Calculated properties

1. CuTiGe (I4/mmm), (001) surface, 13.0 Å film: LDA computed electronic band gap 0.00 eV